At the rev-vdW-DF2 level, Mg_Ni in FM Ni(111) (site depth 2.0 Å) (remark: this method missed its lab check on pure metals) shows a substitution energy (Mg taken from solid Mg, Ni returned to ferromagnetic solid Ni) of -0.26 eV and a segregation energy (from the like site 4.0 Å deep, negative if this site is favored) of -0.14 eV. At the BEEF-vdW on rescaled rev-vdW-DF2 geometries level, Ge in place of one Ti atom 2.8 Å below the Si/Ti-terminated C54-TiSi2(131) surface (axes a < b < c, Ge relaxes off the site) (remark: the same calculation in rev-vdW-DF2 missed its lab check on pure metals; metastable, as a structure with a displaced host atom lies lower) shows a substitution energy (Ge taken from solid Ge, Ti returned to solid Ti) of 4.10 eV and a segregation energy (from the like site 4.6 Å deep, negative if this site is favored) of 0.05 eV. According to BEEF-vdW on rescaled rev-vdW-DF2 geometries, a single Rh-for-Co substitution 4.3 Å under the mixed Co–Si termination of CoSi(100) (remark: the same calculation in rev-vdW-DF2 missed its lab check on pure metals; the clean slab may be magnetic) has a substitution energy (Rh taken from solid Rh, Co returned to ferromagnetic solid Co) of -0.05 eV. According to rev-vdW-DF2, substitutional Mg on the Ta site 3.3 Å below the N-terminated ε-TaN(10$\bar{1}$1) surface (remark: this method missed its lab check on pure metals) has a substitution energy (Mg taken from solid Mg, Ta returned to solid Ta) of 1.91 eV. At the rev-vdW-DF2 level, substitutional Sc at the Ti site 0.4 Å below the Si/Ti-terminated TiSi(210) surface (axes b < c < a) (remark: this method missed its lab check on pure metals) shows a substitution energy (Sc taken from solid Sc, Ti returned to solid Ti) of -0.29 eV and a segregation energy (from the like site 5.1 Å deep, negative if this site is favored) of -0.47 eV. At the RPBE on rescaled rev-vdW-DF2 geometries level, a single Ge-for-Ni substitution 5.0 Å under the mixed Ni–Si termination of NiSi(010) (axes b < a < c) (remark: the same calculation in rev-vdW-DF2 missed its lab check on pure metals) shows a substitution energy (Ge taken from solid Ge, Ni returned to ferromagnetic solid Ni) of 3.06 eV. At the r2SCAN+rVV10 on rescaled rev-vdW-DF2 geometries level, a single Hf-for-Sc substitution in the terminating Sc plane of ScSi(010) (axes c < a < b) (remark: the same calculation in rev-vdW-DF2 missed its lab check on pure metals; run without spin, though it may be magnetic) shows a substitution energy (Hf taken from solid Hf, Sc returned to solid Sc) of 0.95 eV. According to PBEsol on r2SCAN geometries, Ti_Cu substitutional defect in amorphous Cu$_{50}$Zr$_{50}$ (mean over sites) (remark: not checked against measurements; a learned potential made the glass) has a substitution energy (against bulk Ti and bulk Cu) of 0.79 eV.